DFT results

With r²SCAN+D4, we obtain for trigonal Cd₃Ti₄S₈Cl₆ in P3̄ a density of 3.38 g/cm³ and an energy above competing phases of 17 meV/atom.

Calculations on tetragonal Li₅Hg₂Bi₅ in P4mm with r²SCAN+rVV10 yield a density of 8.93 g/cm³, an energy above competing phases of 47 meV/atom, a cohesive energy of 2.16 eV/atom and a states at Fermi level of 0.32 per eV per atom.

Calculations on KSrCeSbO6 in F-43m with r²SCAN+rVV10 yield a density of 5.51 g/cm³, an energy above competing phases of 25 meV/atom and a cohesive energy of 5.40 eV/atom.

With r²SCAN+rVV10, we obtain for orthorhombic PbZn₂S₃ in Pmn2₁ a density of 5.37 g/cm³, an energy above competing phases of 58 meV/atom and a cohesive energy of 3.43 eV/atom.

Experimentally, GaPO4 (P3121) has a density of 3.567 g/cm³ (trigonal). With DFT-r2SCAN, we obtain for alpha-gallium phosphate a density of 3.55 g/cm³, an energy above competing phases of -60 meV/atom and a cohesive energy of 5.24 eV/atom.

With r²SCAN+rVV10, we obtain for monoclinic NeHg₂SbF₆ in P2/m a density of 5.93 g/cm³, an energy above competing phases of 37 meV/atom, a cohesive energy of 2.77 eV/atom and a states at Fermi level of 0.04 per eV per atom.

Measurements on Sr2TiO4 (I4/mmm) find a density of 4.7 g/cm³. With r²SCAN+rVV10, we obtain for Ruddlesden-Popper Sr2TiO4 in I4/mmm a density of 5.06 g/cm³, an energy above competing phases of -10 meV/atom and a cohesive energy of 6.30 eV/atom.

With r²SCAN+rVV10, we obtain for orthorhombic Rb₂Cu₂TiSe₄ in Ibam a density of 4.88 g/cm³, an energy above competing phases of 45 meV/atom and a cohesive energy of 3.93 eV/atom.

With r²SCAN+rVV10, we obtain for cubic Cs₃SbSe₄ in I4̄3m a density of 4.38 g/cm³, an energy above competing phases of 42 meV/atom and a cohesive energy of 3.04 eV/atom.

With DFT-r2SCAN, we obtain for tetragonal LiGa₂ in P4/nmm a density of 4.54 g/cm³, a cohesive energy of 2.60 eV/atom and a states at Fermi level of 0.222 per eV per atom.

With r²SCAN+rVV10, we obtain for LaIn2I5 in Imm2 a density of 5.27 g/cm³ and a cohesive energy of 3.21 eV/atom.

With DFT-r2SCAN, we obtain for Na2CuP in Cmcm a density of 3.02 g/cm³ and an energy above competing phases of -41 meV/atom.

With DFT-r2SCAN, we obtain for orthorhombic InGeP in Imm2 a density of 4.88 g/cm³ and a cohesive energy of 3.41 eV/atom.

Calculations on rhombohedral PtCu₄Al₂ in R3̄m with DFT-r2SCAN yield a density of 9.35 g/cm³, an energy above competing phases of 55 meV/atom, a cohesive energy of 4.45 eV/atom and a states at Fermi level of 0.30 per eV per atom.

Calculations on hexagonal CsCu₃S₃ in P6̄2m with DFT-PBE yield a density of 3.02 g/cm³, an energy above competing phases of 58 meV/atom, a cohesive energy of 3.35 eV/atom and a states at Fermi level of 0.70 per eV per atom.

In experiments on Cu2ZnSiSe4 (orthorhombic, Pmn21), the density is 5.25 g/cm³ (calculated from lattice parameters). Calculations on orthorhombic copper zinc silicon selenide (Cu₂ZnSiSe₄) in Pmm2 with r²SCAN+rVV10 yield a density of 5.30 g/cm³, an energy above competing phases of 54 meV/atom and a cohesive energy of 3.62 eV/atom.

With DFT-r2SCAN, we obtain for orthorhombic ZrTa₄H₅ in Cccm a density of 12.81 g/cm³, an energy above competing phases of 86 meV/atom, a cohesive energy of 5.18 eV/atom and a states at Fermi level of 0.22 per eV per atom.

With DFT-PBE, we obtain for cubic BaPdH₃ in Pm3̄m a density of 6.45 g/cm³, an energy above competing phases of -29 meV/atom, a cohesive energy of 2.95 eV/atom and a states at Fermi level of 0.16 per eV per atom.

With r²SCAN+rVV10, we obtain for tetragonal LiPaP₂ in I4₁/amd a density of 5.57 g/cm³, an energy above competing phases of 100 meV/atom and a cohesive energy of 4.89 eV/atom.

With DFT-r2SCAN, we obtain for orthorhombic Mn₂FeCoNi in Cmmm a density of 7.61 g/cm³, a cohesive energy of 4.26 eV/atom and a states at Fermi level of 0.50 per eV per atom.

With DFT-r2SCAN, we obtain for orthorhombic Na₂CaCdAs₂ in Pmc2₁ a density of 4.09 g/cm³, an energy above competing phases of -50 meV/atom and a cohesive energy of 2.67 eV/atom.

With DFT-r2SCAN, we obtain for hexagonal LiTiB₄ in P6/mmm a density of 3.05 g/cm³, a cohesive energy of 5.74 eV/atom and a states at Fermi level of 0.182 per eV per atom.

With vdW-DF-cx, we obtain for monoclinic PbSnI₄ in P2/m a density of 5.66 g/cm³ and an energy above competing phases of 0 meV/atom.

Calculations on tetragonal Ba₂TbTaO₆ in I4/m with DFT-r2SCAN yield a density of 7.76 g/cm³ and an energy above competing phases of -79 meV/atom.